AlGaTe5 [I-4] | rSCAN | formation energy from the elements: -0.35 eV atom⁻¹
Hf2O6PbSr [Imm2] | DFT-r2SCAN (remark: without LO-TO splitting) | highest-frequency Γ mode without LO–TO splitting: 811 cm-1
PtSnTe4 [Imma] | PET-OMAD-S (machine-learned potential) | G_VRH: 12.36 GPa | E_VRH: 31.76 GPa | Poisson's ratio νH in the Hill approximation: 0.285 | longitudinal wave velocity of the polycrystalline aggregate: 2.294 km s⁻¹ | polycrystalline transverse sound velocity: 1.258 km s⁻¹ | elastic Debye temperature θD: 135.6 K
MoNi3 [P63/mmc] | r²SCAN+rVV10 | N(E) within ~0.2 eV of EF: 0.957 states/eV per atom
HfIr6Sc4Ti [C2/m], under biaxial strain of +0.5% in the (100) plane | DFT-HSE06 | N(E) within ~0.4 eV of EF: 0.258 states/eV per atom | strain energy: 0.895 meV atom⁻¹ | ⟨σ∥⟩ (tension positive): 1.801 GPa
AgS2Sc [I-42d] | DFT-PBEsol | orientationally averaged electronic relative permittivity εr,∞: 6.963 | polarization-averaged long-wavelength refractive index: 2.639
AlPd2Y [P63/mmc] | DFT-r2SCAN | average volume per atom: 18.7 Å³/atom
ordered ZnS0.4Se0.6 [Imm2], +2.4% strain applied along the [010] axis | Stillinger-Weber (force field) | strain energy: 3.207 meV atom⁻¹ | uniaxial stress σ (positive in tension): 2.038 GPa
ZrGa2-type Al2Ti, strained +6.75% in shear between [100] and [001] | EAM (force field) | strain energy: 18.00 meV atom⁻¹ | shearing stress (τ): 5.123 GPa
LaRhSn3 [I4mm] | PET-OMAD-S (machine-learned potential) | elastic constant C44: 2.82 GPa | Poisson's ratio νH in the Hill approximation: 0.431 | longitudinal wave velocity of the polycrystalline aggregate: 3.440 km s⁻¹ | polycrystalline transverse sound velocity: 1.201 km s⁻¹ | elastic Debye temperature θD: 140.3 K
Mo2Ru5W [Fmm2] | DFT-PBEsol | elastic Debye temperature θD: 476.5 K
Co4Cu3Ge2 [P-3m1] | DFT-HSE06 (remark: doubtful) | average volume per atom: 13.0 Å³/atom